First-principles data

O₄SSr [I4₁/amd] (on the lattice of CaSO4) was studied in mBJ, where its computed band gap equals 9.20 eV.
Ti3W3Al2C4 [P-3m1] was studied in DFT-PBEsol, where its energy of formation equals -0.41 eV/atom.
Ba₄ClF₇ [Pm] was studied in DFT (LDA) (remark: doubtful: it includes the strain energy of another functional's geometry), where its energy of formation equals -3.82 eV/atom.
Within rev-vdW-DF2, C₄Mo₂TaW [Pmm2] is found to have a volume of 10.6 Å³/atom.